Calculated properties

[RPBE] an O vacancy near the interface of amorphous Al2O3 on amorphous SiO2, 0.9 Å into the amorphous SiO2 from interface 1, total charge 0, reaction: Si-Si + a free H atom → Si• + H-Si, or a bridge of H (remark: one path at one site in one model; not checked against measurements): energy of the transition state relative to the neutral site alone and a free H atom = 0.20 eV, energy of the final state relative to the neutral site alone and a free H atom = -0.22 eV